Simulation summary

According to r2SCAN+rVV10 with HSE06 band edges, C2/c Bi2Ti4O11(201) on P-3m1 SnSe2(0001) has an E_v(Bi2Ti4O11) - E_v(SnSe2) of -1.27 eV and an E_c(Bi2Ti4O11) - E_c(SnSe2) of 1.02 eV.

At the r2SCAN with HSE06 band edges level, TiAl3 on top of ZnO(10-10) (remark: this method failed its lab check) shows a Schottky barrier to the conduction band of -0.08 eV and a Schottky barrier to the valence band of 2.58 eV.

At the DFT-r2SCAN level, a Zr3Mg gate electrode on amorphous ZrO2 (remark: a learned potential made the glass; this method failed a lab check: effective work function on HfO₂) shows an effective work function (EWF) of 3.583 eV.

According to r2SCAN+rVV10 with HSE06 band edges, Pnma SrCaSn(001) on P63/mmc AgCoO2(0001) has an E_v(SrCaSn) - E_v(AgCoO2) of 1.26 eV and an E_c(SrCaSn) - E_c(AgCoO2) of -0.92 eV.

At the r2SCAN+rVV10 level, a Cu(111)/Sn-terminated Ti2SnC(0001) stack shows an ideal work of separation (W_sep) of 2.49 J m⁻², a W_adh (upper limit 2 × metal surface energy) of 2.49 J m⁻², a Young's contact angle of 70 degrees and a metal–substrate distance of 2.32 Å.

At the r2SCAN+rVV10 level, Cs2S3(110) with a Ta2Ni(211) overlayer (remark: this method failed a lab check: work of separation) shows a separation work of 2.64 J m⁻².

According to r2SCAN+rVV10, a Ba(110)/C-terminated Ti3AlC(001) stack has an ideal work of separation (W_sep) of 1.67 J m⁻², a W_adh (upper limit 2 × metal surface energy) of 0.80 J m⁻², a Young's contact angle of 0 degrees and a metal–substrate distance of 2.63 Å.

At the r2SCAN+rVV10 level, Cu(111) on ScPO4(100) (zircon structure) (remark: this method failed a lab check: a work of adhesion's change between two substrates) shows an ideal work of separation (W_sep) of 0.66 J m⁻², a W_adh (upper limit 2 × metal surface energy) of 0.66 J m⁻² and a Young's contact angle of 130 degrees.

According to r2SCAN with HSE06 band edges, Zr3Au on top of 6H-SiC(000-1) (remark: this method failed its lab check) has a Schottky barrier to the conduction band of 0.96 eV and a Schottky barrier to the valence band of 1.95 eV.

At the r2SCAN with HSE06 band edges level, PdSn3 on top of GaN(000-1) (remark: this method failed its lab check) shows a Schottky barrier to the conduction band of 1.41 eV and a Schottky barrier to the valence band of 1.75 eV.

According to r2SCAN+rVV10 with HSE06 band edges, the cubic ZrO2(110)/ScNbO4(110) interface has an E_v(ZrO2) - E_v(ScNbO4) of 0.46 eV and an E_c(ZrO2) - E_c(ScNbO4) of 0.32 eV.

At the r2SCAN+rVV10 level, a Co(0001)/CdF2(111) stack shows a metal–substrate distance of 2.13 Å.

At the r2SCAN with HSE06 band edges level, VGe2 on F-terminated diamond(001) (remark: this method failed its lab check) shows a Schottky barrier to the conduction band of 1.40 eV and a Schottky barrier to the valence band of 3.89 eV.

According to DFT-r2SCAN, Zr3In on top of InP(100) has an interfacial energy of -0.99 J m⁻².

At the r2SCAN+rVV10 with HSE06 band edges level, Pnma Ca2Si(001) on R-3c ScBO3(10-14) shows an E_v(Ca2Si) - E_v(ScBO3) of 5.10 eV and an E_c(Ca2Si) - E_c(ScBO3) of -0.54 eV.

According to DFT-r2SCAN, ZrBi on 6H-SiC(000-1) has an interfacial energy of 1.48 J m⁻².